Q: What does DFT-r2SCAN give for Sc4Ti9C11 in R-3m?
A: The volume per atom is 11.8 A^3/atom.

Q: What does DFT-r2SCAN give for Sc9Sb3N8 in #164?
A: The volume per atom is 14.2 A^3/atom.

Task: estimate the DFT-r2SCAN result for CuNi2Y3Si5Se in #59.
Answer: volume per atom 16.9 A^3/atom

Q: What does DFT-r2SCAN give for Co4SiSb2 (10-16) in #194?
A: The surface formation energy is 1.39 J/m².

Q: What does r2SCAN+rVV10 give for columbite-type zinc metavanadate?
A: The ρ_calc is 4.90 g/cm3, the signed distance to the hull of all other phases (positive above) is -19 meV atom⁻¹ and the E_coh is 5.56 eV atom⁻¹.
Measurements on ZnV2O6 (C2) find a density of 4350 kg/m³.

Q: What does DFT-r2SCAN give for AgO2 in #205?
A: The ρ_calc is 7.19 g/cm3, the signed distance to the hull of all other phases (positive above) is 415 meV atom⁻¹, the E_coh is 2.55 eV atom⁻¹ and the density of states at the Fermi level is 0.62 per eV per atom.

Q: What does DFT-HSE06 give for sulvanite Cu3NbS4 in P-43m?
A: The theoretical band gap is 2.63 eV.

Task: estimate the DFT-HSE06 result for Sc2S3 (scandium(III) sulfide) in #12.
Answer: theoretical band gap 2.16 eV
As measured, Sc2S3 (Fddd) has a band gap of 2.8 eV.

Q: What does HSE06 with spin-orbit coupling where it matters, at 300 K give for SrCa5Cd2O8 in Cmmm (carriers: electrons)?
A: The electron density-of-states effective mass (HSE06) is 0.35 m₀.

Task: estimate the DFT-r2SCAN result for HoRhBi in P-62m (remark: 4f levels left out).
Answer: theoretical band gap 0.00 eV

Q: What does DFT-PBEsol give for Cu2MgSi2 (116) in #139?
A: The surface formation energy is 1.18 J/m².

Q: What does DFT-r2SCAN give for TaZr2C3 in #71 (slab: large)?
A: The H adsorption energy (r2SCAN) is -0.21 eV, the S adsorption energy (r2SCAN) is -1.48 eV and the r²SCAN adsorption energy difference ΔE_H* − ΔE_S* is 1.27 eV.

Q: What does DFT-r2SCAN give for the (0001) surface plane of MnO (manganese(II) oxide) in #194 (on: cation)?
A: The Ead of CO on a metal(loid) cation is -0.31 eV, the Ead of H2O on a metal(loid) cation is -0.48 eV and the cation-site adsorption energy of CO relative to that of H2O is 0.17 eV.

Task: estimate the BEEF-vdW result for Nb4Ba4Cs5O16 in #65 (compare: mixture) (remark: relaxed again to a b axis 19% longer than its try's).
Answer: BEEF-vdW formation energy -2.521 eV atom⁻¹, BEEF-vdW ensemble spread in E_form 0.267 eV atom⁻¹, spread of ΔE = E − E(competing-phase mixture) 27 meV atom⁻¹ and ensemble probability of stability against decomposition into its competing phases 0.00 %

Task: estimate the r2SCAN+rVV10 result for SnH6C2P2O6 in #159.
Answer: ρ_calc 2.47 g/cm3, signed distance to the hull of all other phases (positive above) -7 meV atom⁻¹ and E_coh 4.63 eV atom⁻¹

Q: What does DFT-HSE06 give for Mo6MgCaS8 in #1?
A: The theoretical min. direct gap is 2.01 eV and the theoretical Eg (with SOC) is 1.83 eV.